Crystal  Symmetry  Functional  Calculated VBM–CBM gap [eV]  lab value
Ir2S3  R-3c  HSE  2.03  -
tetragonal RhIr3Al4  P4/mmm  r²SCAN  0.00  -
cubic Ca3Bi2Ti3O12  Ia-3d  HSE  3.91  -
H4BN  Amm2  HSE  6.39  -
tetragonal CdIn2Se4 (cadmium indium selenide)  P-42m  HSE  1.82  band gap 1.51 eV (α, indirect, absorption edge)
1T-hafnium(IV) telluride  P-3m1  HSE  0.00  -
orthorhombic NaLiPd2  Imm2  r²SCAN  0.00  -
triclinic Ba2SrNbO5(OH)  P1  evGW0  5.98  -
K5Mo4O14F  C2/c  HSE  5.27  -
monoclinic LiCuO2  C2/m  an optimally tuned hybrid with spin-orbit coupling  2.21  -
tetragonal Mg4ScO4N  I4/m  r²SCAN  3.52  -
tetragonal RbTlI2Br2  I4mm  HSE  2.86  -